First-principles data

We ran DFT-PBEsol on ordered AlP0.2Sb0.8 in I-4 and found that its aggregate shear-wave velocity V_S is 2.812 km/s and its elastic-constant Debye temperature T_D is 310.1 K.
When Fe6Co3Ni3Pt2 in Amm2 is calculated with EAM (force field), the aggregate shear-wave velocity V_S is 2.437 km/s and the elastic-constant Debye temperature T_D is 361.2 K.
We ran PET-OMat-S (machine-learned potential) on CsRbK2Pt2Te4 in C2 and found that its aggregate shear-wave velocity V_S is 1.191 km/s and its elastic-constant Debye temperature T_D is 120.3 K.
When Sc6TeSSe in Cm is calculated with PET-MAD-S 1.6 (machine-learned potential), the aggregate shear-wave velocity V_S is 2.979 km/s and the elastic-constant Debye temperature T_D is 356.1 K.
When Ni3AlAg2Cu9 in Cm is calculated with PET-OMat-S (machine-learned potential), the aggregate shear-wave velocity V_S is 2.247 km/s and the elastic-constant Debye temperature T_D is 323.7 K.
We ran PET-OMat-S (machine-learned potential) on Nb4Cr4Sn in Imm2 and found that its aggregate shear-wave velocity V_S is 2.630 km/s and its elastic-constant Debye temperature T_D is 351.5 K.
We ran SevenNet-0+D3(BJ) (machine-learned potential) on Ba4Zn3CdO4S4 in Cm and found that its aggregate shear-wave velocity V_S is 2.056 km/s and its elastic-constant Debye temperature T_D is 244.6 K.
We ran EAM (force field) on Co3PtCu8Al2 in Pm and found that its aggregate shear-wave velocity V_S is 2.006 km/s and its elastic-constant Debye temperature T_D is 290.4 K.
When FeCoNi8 in P4/m is calculated with MACE-MPA-0 (machine-learned potential), the aggregate shear-wave velocity V_S is 3.382 km/s and the elastic-constant Debye temperature T_D is 504.6 K.
When Ag4Cl2IBr in I-4 is calculated with PET-OMAD-S (machine-learned potential), the aggregate shear-wave velocity V_S is 0.852 km/s and the elastic-constant Debye temperature T_D is 94.89 K.
When Mg3CdTa4Cu16 in P-43m is calculated with PET-OMAD-S (machine-learned potential), the aggregate shear-wave velocity V_S is 2.420 km/s and the elastic-constant Debye temperature T_D is 339.9 K.
When Rh21NiPt2 in Immm is calculated with PET-OMat-S (machine-learned potential), the aggregate shear-wave velocity V_S is 3.233 km/s and the elastic-constant Debye temperature T_D is 443.6 K.
When W2AlGe3 in Amm2 is calculated with PET-OMAD-S (machine-learned potential), the aggregate shear-wave velocity V_S is 3.314 km/s and the elastic-constant Debye temperature T_D is 443.7 K.
When IrNi6Cu2Ag3 in Immm is calculated with PET-OMat-S (machine-learned potential), the aggregate shear-wave velocity V_S is 2.279 km/s and the elastic-constant Debye temperature T_D is 324.7 K.
When K8NaLi3P4 in Imm2 is calculated with PET-OMat-S+D3(BJ) (machine-learned potential), the aggregate shear-wave velocity V_S is 2.426 km/s and the elastic-constant Debye temperature T_D is 268.2 K.
We ran DFT-PBEsol on Rh2CoAl3 in P4/mmm and found that its aggregate shear-wave velocity V_S is 3.885 km/s and its elastic-constant Debye temperature T_D is 553.6 K.
When Cs2Rb2RhO4 in Cm is calculated with MACE-MPA-0 (machine-learned potential), the aggregate shear-wave velocity V_S is 1.508 km/s and the elastic-constant Debye temperature T_D is 173.7 K.
We ran AM05 on Tl2HgBr4 in C2/m (remark: doubtful: it relaxed to a cell whose proportions differ from the given one's by over 8%) and found that its aggregate shear-wave velocity V_S is 0.942 km/s and its elastic-constant Debye temperature T_D is 96.81 K.
We ran SevenNet-l3i5 (machine-learned potential) on Ta3NbNi4Si4 in Pm and found that its aggregate shear-wave velocity V_S is 2.776 km/s and its elastic-constant Debye temperature T_D is 388.9 K.
We ran MACE-MPA-0 (machine-learned potential) on Fe2Co5RuGa8 in I4/mmm and found that its aggregate shear-wave velocity V_S is 2.807 km/s and its elastic-constant Debye temperature T_D is 404.2 K.
We ran DFT-PBEsol on Mn2Co3Ge in P-3m1 and found that its aggregate shear-wave velocity V_S is 3.495 km/s and its elastic-constant Debye temperature T_D is 518.6 K.
We ran DFT-PBEsol on Y2SnTe4 in C2/m and found that its aggregate shear-wave velocity V_S is 1.713 km/s and its elastic-constant Debye temperature T_D is 175.1 K.
When SiC3N4 in Pm is calculated with PET-MAD-S 1.6 (machine-learned potential), the aggregate shear-wave velocity V_S is 7.928 km/s and the elastic-constant Debye temperature T_D is 1334 K.
When Y6Mg3ZnGa2 in Cm is calculated with SevenNet-l3i5 (machine-learned potential), the aggregate shear-wave velocity V_S is 1.996 km/s and the elastic-constant Debye temperature T_D is 229.1 K.
We ran DFT-r2SCAN on MgZn3La4Sn4 in C2/m and found that its aggregate shear-wave velocity V_S is 2.269 km/s and its elastic-constant Debye temperature T_D is 249.8 K.
We ran MACE-MPA-0 (machine-learned potential) on BiSb2As5Te6 in Pm and found that its aggregate shear-wave velocity V_S is 1.550 km/s and its elastic-constant Debye temperature T_D is 167.2 K.
When V5MnFe4 in P4/mmm is calculated with DFT-PBEsol, the aggregate shear-wave velocity V_S is 3.134 km/s and the elastic-constant Debye temperature T_D is 466.3 K.
When Ca2Au3InAl2Ga2 in I212121 is calculated with PET-OMat-S (machine-learned potential), the aggregate shear-wave velocity V_S is 1.606 km/s and the elastic-constant Debye temperature T_D is 194.3 K.
We ran DFT-PBEsol on MgHg2Zn2Te5 in Imm2 and found that its aggregate shear-wave velocity V_S is 1.609 km/s and its elastic-constant Debye temperature T_D is 170.1 K.
When La3Y2GaSe4 in Cm is calculated with PET-OMAD-S (machine-learned potential), the aggregate shear-wave velocity V_S is 1.977 km/s and the elastic-constant Debye temperature T_D is 221.9 K.
We ran SOGGA11 on ordered AlSb0.75P0.25 in P-43m and found that its aggregate shear-wave velocity V_S is 2.652 km/s and its elastic-constant Debye temperature T_D is 294.7 K.
We ran DFT-PBEsol on Cs4Rb4TeSe3 in I4mm and found that its aggregate shear-wave velocity V_S is 1.260 km/s and its elastic-constant Debye temperature T_D is 116.7 K.